Calculated properties

[HSE] Ti4WC4N in R-3m (remark: doubtful: it includes the strain energy of another functional's geometry): E_form = -1.01 eV per atom
[vdW-DF3-opt2] GaGeS3 in P-31m: E_form = -0.50 eV per atom
[HSE] SnPb5Se3TeS2 in Cm (remark: doubtful: it includes the strain energy of another functional's geometry): E_form = -0.50 eV per atom
[SevenNet-l3i5 (machine-learned potential)] Ca2Zr3O8 in C2/m: E_form = -3.24 eV per atom
[SevenNet-l3i5+D3(BJ) (machine-learned potential)] AgCdInSe3 in Cm, Cm configuration, 57% heteroatomic pairs: E_form = -0.41 eV per atom
[DFT-LDA] Ru2RhAgAl6 in Amm2 (remark: doubtful: it includes the strain energy of another functional's geometry): E_form = -0.59 eV per atom
[HSE] NbNi2CoAl2 in Pmma: E_form = -0.38 eV per atom
[DFT-LDA] GeBi2Sb2Te7 in P3m1: E_form = -0.15 eV per atom